DFT results

1. PbNpBO$_6$ in #5: r²SCAN heat of formation -2.27 eV/atom
2. CsLuMnS$_3$ in #63: r2SCAN+rVV10 heat of formation -1.81 eV/atom
3. Sr5YSe6 in C2/m: r2SCAN+rVV10 bandwidth of hyperbolic dispersion 0.00 eV, mean imaginary part of the interband dielectric function from 800 to 2500 nm 0.28
4. AgCr$_2$O$_6$ in #2: r2SCAN+U elastic constant C$_{45}$ -0.6 GPa, elastic constant C$_{46}$ -0.3 GPa, elastic constant C$_{56}$ 0.3 GPa